Task: estimate the r2SCAN+rVV10 result for K<sub>2</sub>PbTe<sub>2</sub> (space group Cmc2<sub>1</sub>, orthorhombic).
Answer: density 4.72 g/cm³, energy above competing phases 12 meV/atom and cohesive energy 2.91 eV/atom

Q: What does r²SCAN give for AgIn<sub>31</sub>S<sub>32</sub> (space group Cm, monoclinic)?
A: The density is 5.00 g/cm³, the energy above competing phases is 39 meV/atom and the cohesive energy is 3.35 eV/atom.

Q: What does r²SCAN give for GaMg<sub>3</sub>Sr (space group P2<sub>1</sub>/m, monoclinic)?
A: The density is 2.90 g/cm³, the energy above competing phases is 26 meV/atom, the cohesive energy is 2.16 eV/atom and the states at Fermi level is 0.47 per eV per atom.

Task: estimate the r2SCAN+rVV10 result for BaF<sub>10</sub>Te<sub>2</sub> (space group C2/c, monoclinic).
Answer: density 5.05 g/cm³, energy above competing phases -37 meV/atom and cohesive energy 4.02 eV/atom

Q: What does r²SCAN give for Y24Al7WO48 (space group P1)?
A: The density is 5.17 g/cm³, the energy above competing phases is 59 meV/atom and the cohesive energy is 7.01 eV/atom.

Q: What does r²SCAN give for Nb<sub>8</sub>O<sub>11</sub>Sr<sub>2</sub> (space group I4/mmm, tetragonal)?
A: The density is 6.53 g/cm³, the energy above competing phases is 50 meV/atom, the cohesive energy is 6.62 eV/atom and the states at Fermi level is 0.34 per eV per atom.

Task: estimate the r2SCAN+rVV10 result for Zn2SiTe4 (space group I-4).
Answer: density 5.46 g/cm³, energy above competing phases 14 meV/atom and cohesive energy 2.93 eV/atom

Q: What does GGA-PBEsol give for FeGaMn<sub>4</sub> (space group C2/m, monoclinic)?
A: The density is 8.47 g/cm³, the energy above competing phases is 51 meV/atom and the states at Fermi level is 0.76 per eV per atom.

Q: What does r2SCAN+rVV10 give for AgZnInTe3 (space group C2221) (no spin)?
A: The density is 5.88 g/cm³ and the cohesive energy is 2.89 eV/atom.

Task: estimate the r2SCAN+rVV10 result for CdGeS<sub>4</sub>Sr (space group Ama2, orthorhombic).
Answer: density 3.92 g/cm³, energy above competing phases -32 meV/atom and cohesive energy 3.98 eV/atom
When it is measured, the density is 3.908 g/cm³ (orthorhombic, X-ray density).

Task: estimate the r²SCAN result for Heusler Co<sub>2</sub>SiTi.
Answer: density 6.90 g/cm³, energy above competing phases -98 meV/atom, cohesive energy 5.39 eV/atom and states at Fermi level 0.20 per eV per atom

Task: estimate the r2SCAN+rVV10 result for In<sub>2</sub>IrSm (space group Cmcm, orthorhombic).
Answer: density 10.79 g/cm³, energy above competing phases -6 meV/atom and states at Fermi level 0.58 per eV per atom

Task: estimate the LDA result for Al<sub>2</sub>C<sub>2</sub>NbTi<sub>3</sub> (space group P3m1, trigonal).
Answer: density 4.85 g/cm³, energy above competing phases -8 meV/atom and states at Fermi level 0.35 per eV per atom

Task: estimate the r²SCAN result for Na<sub>2</sub>O<sub>9</sub>Ti<sub>4</sub> (space group C2/m, monoclinic).
Answer: density 3.43 g/cm³, energy above competing phases 28 meV/atom and cohesive energy 6.16 eV/atom

Q: What does r²SCAN give for Ca<sub>2</sub>Nb<sub>2</sub>O<sub>7</sub> (space group P2<sub>1</sub>/c, monoclinic)?
A: The density is 3.57 g/cm³, the energy above competing phases is 114 meV/atom and the cohesive energy is 6.44 eV/atom.
In experiments on Ca2Nb2O7 (phase not stated), the density is 4.496 g/cm³ (from XRD lattice parameters).

Q: What does r²SCAN give for Al<sub>7</sub>Mg<sub>6</sub> (space group R-3m, rhombohedral)?
A: The density is 2.24 g/cm³, the energy above competing phases is 4 meV/atom, the cohesive energy is 2.73 eV/atom and the states at Fermi level is 0.37 per eV per atom.